When carbon diselenide (space group Cmce) (under 2 GPa pressure) is calculated with r2SCAN+D3(BJ), the ΔH relative to P42/mnm is -34.03 meV/atom. We ran rVV10 on carbon disulfide (space group Pbcn) (under 2 GPa pressure) and found that its ΔH relative to P42/mnm is -11.93 meV/atom. When RhIn3 (space group Cmcm) (under 4 GPa pressure) is calculated with OFR2 (remark: doubtful: it includes the strain energy of another functional's geometry), the ΔH relative to P42/mnm is -6.43 meV/atom. We ran r2SCAN+rVV10 on carbon ditelluride (space group Pbcn) (under 2 GPa pressure) (remark: doubtful) and found that its ΔH relative to P42/mnm is -40.31 meV/atom.